Calculated properties

interstitial H near the interface of nitrided SiO2 on the polar faces of 4H-SiC (4.7 Å into the 4H-SiC from interface 2, the C face, (000-1), of 4H-SiC against nitrided SiO2, bonded to 1 C at charge +1, bonded to 4 Si at charge -1) was studied in TASK (remark: one site in one model; its depth differs with its charge; the same calculation in HSE06 missed its lab check), where its (+1/-1) charge transition level above the VBM of 4H-SiC equals 1.50 eV.